At the TASK level, beta-brass (CuZn) [Pm-3m] (remark: not checked against measurements) shows a total Fermi surface area, summed over both spins of 42.8 Å⁻², a ⟨v_F⟩ of 15.0 ×10⁵ m/s and a density of states at the Fermi level of 0.222 states/(eV atom).
At the rev-vdW-DF2 level, the band of the Si-H stretch of SiH bonded to three O (8 modes per cell) on α-cristobalite SiO2(101) with 4.9 Si-H per nm² (simulation cell of 1.6 nm²) (remark: such values missed their lab check in r2SCAN+rVV10) shows an intensity-weighted average harmonic wavenumber of 2233 cm-1.
According to B3LYP-D4/C-PCM with no outer waters, the aqueous species LaF4(H2O)3⁻ (distorted pentagonal bipyramidal, singlet) has a highest vibrational wavenumber in the harmonic approximation of 3818 cm-1.
According to PBE0-D3(BJ)/SMD//B3LYP-D4 with 12 explicit outer waters, the aqueous equilibrium [Ni(H2O)6]²⁺ ⇌ [Ni(OH)(H2O)5]⁺ + H⁺ (remark: the same calculation in ωB97M-V/SMD missed its lab check; the method's mean absolute error on like measurements is 2.2 log units) has a pKa value at 25 °C of 5.6.
According to rev-vdW-DF2, CH3CH2CH2CH3* on Rh(211) (remark: this method missed its lab check on binding energies) has a harmonic ΔG_ads at 200 °C, 10 Pa of 0.42 eV, a harmonic ΔG_ads at 300 °C, 10 Pa of 0.65 eV and a harmonic ΔG_ads at 400 °C, 10 Pa of 0.87 eV.
According to ωB97M-V//r2SCAN+rVV10, the etch step NF3(g) → F (on 1 In) + NF2 (on 1 P) (NF3 breaking its N-F bond) on bare InP(110) (1.47 nm² cell) (remark: not checked against measurements) has an energy of adsorption before the reaction step (negative if bound) of -0.27 eV and a reaction energy relative to the separated reactants of -2.20 eV.
At the ωB97X-D3(BJ) level, the transition state (TS) of SiCl3(CH2CH2CH3)(g) + Si(NH2)3(g) → SiCl2(CH2CH2CH3)(g) + SiCl(NH2)3(g) (doublet path; second reactant: a molecular model of a K centre, which is a threefold Si with an unpaired electron; surface modeled: silicon nitride) shows an absolute value of the imaginary frequency of 120 cm-1, a d(Si–Si) of the additional bond between the reactants of 2.60 Å, a MBO of the additional inter-reactant Si–Si bond of 0.48, an overall charge on the first reactant's atoms by Hirshfeld (stockholder) partitioning of -0.19 e and a total spin population on the atoms of the first reactant of 0.69.
At the DFT (r2SCAN) level, a free-standing [110] nanowire (d = 0.95 nm) of MoSi2 (molybdenum disilicide) [I4/mmm] (longitudinal transport at 300 K, one 24-atom Mo8Si16 unit per period, from projections onto atom-centered spheres) (remark: partly reconstructed from the ideal cut; magnetic here, unlike the bulk, perhaps spuriously; functionals differ widely on its moments; another spin state competes; the k-mesh may miscount a channel) shows a proportion of the total ballistic conductance G_bal on atoms with reduced coordination of 81.0 %.
At the scalar-relativistic r2SCAN level, a free pair of neutral krypton and xenon atoms (lowest-lying state found, measured from the free-atom dissociation limit) (remark: this method missed its lab check on noble gases' repulsion below 80 eV) shows an energy relative to the separated atoms at R = 0.3 Å of 11288.3 eV, an energy relative to the separated atoms at R = 0.35 Å of 7719.2 eV, an energy relative to the separated atoms at R = 0.4 Å of 5327.3 eV, an energy relative to the separated atoms at R = 0.45 Å of 3784.1 eV, an energy relative to the separated atoms at R = 0.5 Å of 2788.1 eV and an energy relative to the separated atoms at R = 0.6 Å of 1625.6 eV.
According to optB88-vdW//rev-vdW-DF2, TaCl4 adspecies on the Al termination of Al3Ta(110) (remark: the same calculation in rev-vdW-DF2 missed its lab check; the program warned about an electronic state) has a surface binding energy of the adsorbate, E_b (negative if bound) of -3.31 eV and a formation energy, ΔE_form, using solid Ta, HCl gas and H2 gas as references of -5.88 eV.
According to harmonic transition-state theory on r2SCAN+rVV10//rev-vdW-DF2, Zn(C2H5)* + MoO2F2* → Zn(C2H5)F* + MoO2F* on Mo(110) (remark: the same calculation in rev-vdW-DF2 missed its lab check on barriers; only an estimate, as no saddle converged) has a log10 k_fwd (s⁻¹ per site, unit coverages) at 200 °C of 9.3, a log10 k_fwd (s⁻¹ per site, unit coverages) at 300 °C of 10.0, a log10 k_fwd (s⁻¹ per site, unit coverages) at 400 °C of 10.5 and a log10 of the site-normalized backward rate constant in s⁻¹ at unit coverages, 300 °C of 10.5.
At the transition-state theory on rev-vdW-DF2//r2SCAN+rVV10 level, the reaction [C4H9O3P]H* + Hf(OtBu)4 → [C4H9O3P]Hf(OtBu)3* + tBuOH (Hf(OtBu)4 = tetrakis(tert-butoxo)hafnium) at a full inhibitor layer of butylphosphonic acid (bound by BuPO3H2 → PC4H10O3* + ½ H2; 5.4 per nm²), less one molecule per cell, on clean Cu(111) surface (1.48 nm² surface unit cell, gas-phase pressure of 10 Pa) (remark: not checked against measurements; a chelated product may be lower; a higher saddle may lie on the way; a product has no bond to the surface, and might desorb; an unconfirmed saddle; the reference layer relaxed to a lower form; with estimated vibrations) shows a lg(k_rev/s⁻¹), T = 250 °C of -1.3.
According to rev-vdW-DF2, Mo(HF)N adsorbed on the Mo/N-terminated (001) surface of β-Mo2N (remark: this method missed its lab check; some starts fell apart, so it may be short-lived) has an E_form using solid Mo and HF, NH3 and H2 gases as references of 0.59 eV.
At the r2SCAN-D4//ωB97X-D3(BJ) level, the TaCl + Cl channel of gas-phase TaCl2 dissociation (remark: not checked against measurements; includes a large, rough spin-orbit shift; a ground state's spin is unsure) shows a D_0 of 5.45 eV.
At the r2SCAN+rVV10 level, the reaction La* + 3 Cl* + 2 CH4(g) → La vacancy + LaCl(CH3)2(g) + 2 HCl(g) at a top La atom (originally bonded to 8 Cl) on LaCl3 (10-10) (cell area 1.96 nm²) (remark: this method missed its lab check on which materials etch) shows an overall energy of reaction per atom etched of 10.50 eV.
At the DFT (PBEsol) level, Co substituting for Al at the (211) twin boundary in θ-CuAl2 (solute coverage of 1.36 nm⁻²) (remark: may include another fault beside the boundary; the functionals differ on the solute's moment) shows a magnetic moment of the Co solute of 0.00 Bohr magnetons.
According to PBE0-D3(BJ)/SMD//B3LYP-D4, the aqueous-phase oxidation of Si(OH)3-SiH3 (a model cluster for silicon) by HO2⁻ at the Si-Si bond (stepwise oxidative pathway, 1 M etchant, 3 added explicit waters) (remark: this method missed its lab check) has a largest free energy barrier at 25 °C measured from the reactants or any preceding minimum of 34.4 kJ/mol and a common logarithm of the transition-state theory (TST) rate per bond per second in 1 molar etchant at 25 °C of 6.8.
At the r2SCAN molecular dynamics level, the recoil ejection of Al from the surface of pristine (10-10) facet of AlN (single recoil event of 13.92 eV, Al knocked outward at 0° to the surface normal, starting 0.21 Å below the highest atom, 3 Al-N bonds to the substrate, 0.93 nm² supercell at 0 K) shows a local moment μ_Al (within atomic spheres, t = 54.19 fs) of 0.01 Bohr magnetons, a local moment μ_Al (within atomic spheres, t = 67.59 fs) of 0.02 Bohr magnetons and a local moment μ_Al (within atomic spheres, t = 83.06 fs) of 0.06 Bohr magnetons.
According to PBEsol on HSE06 geometries, an iron interstitial defect (Fe_i) in baddeleyite-type hafnium oxide (charge 0, spin 1, about C1 symmetry, nucleus: O with 1 Fe at 2.02 Å and 3 Hf at 2.11 to 2.17 Å, 2.02 Å from the atom with the most spin) has an isotropic ¹⁷O HFCC of -8.49 MHz, a ¹⁷O dipolar hyperfine coupling T (A∥ = a_iso + 2T) of -3.45 MHz, a ¹⁷O NQCC of -2.05 MHz and an atomic spin population (Voronoi partitioning) of 0.032 electrons.
At the r2SCAN+rVV10 level, wurtzite AlN with Sr on 12.5% of the cation sites and Sn on 12.5% of the cation sites (stress-free, one quasi-random Al36Sr6Sn6N48 cell) (remark: this method missed its lab check) shows a squared thickness-mode coupling factor k_t² of 4.3 %.
At the r2SCAN-D4//ωB97X-D3(BJ) level, gaseous In(PH3) (name: (phosphine)indium) (remark: not checked against measurements) shows a vertical ionization energy of 5.43 eV, an adiabatic IP of 5.35 eV, an electron affinity (vertical) of 0.41 eV, an electron affinity E(optimized neutral) − E(optimized anion) of 0.52 eV and an anion vertical detachment energy of 0.51 eV.
At the r2SCAN+rVV10 level, the reaction C2H4(g) → C2H4* (addition to dangling bonds; one C atom bonds to the bare site) at a bare Si atom on otherwise H-covered 4H-SiC(0001) (adjacent Si-H group, surface supercell of 0.98 nm²) (remark: not checked against measurements) shows an energy of adsorption before reaction, with negative values for bound states of -0.19 eV and a reaction energy from separated reactants to product of -1.06 eV.
According to DD-PBE0, interstitial F in non-crystalline In2O3 (site where it relaxes to a fluoride ion in the -1 charge state, d(F–In) = 2.20, 2.23, 2.25 Å, E_F = E_C, μ_F = ½E(F2)) (remark: a learned potential made the glass; not checked against measurements; one site in one model) has a defect formation energy, q = -1 of -3.24 eV.
At the DFT (r2SCAN) level, a Ga atom (bonded to 4 O at 1.83 to 1.86 Å) (the higher in coupling of 2 such) in glassy InGaZnO4 (defect-free, melt-quenched sample 1) (remark: such values missed their lab check; a learned potential made the glass) shows a quadrupole interaction constant C_Q of the ⁷¹Ga nucleus of 8.4 MHz and an EFG tensor asymmetry of 0.82.